Computed values

1. Pt(acac)2/HCOOH thermal ALD process for Pt on Pt(111), doses: 10 Pa for 2 s then 100 Pa for 10 s, with 5 s purges, acac: acetylacetonate: a mean-field microkinetic model on RPBE//rev-vdW-DF2 (worse than guessing on published processes) (remark: this model missed its lab check; the model has no sink for the precursor's carbon, so any that stays limits growth; no growth of Pt; that may be false, as this functional puts deposition too far uphill) net Pt loading per cycle at T = 100 °C 0.00 atoms/nm², net Pt loading per cycle at T = 200 °C 0.00 atoms/nm², net Pt loading per cycle at T = 300 °C 0.00 atoms/nm², net Pt loading per cycle at T = 400 °C 0.00 atoms/nm²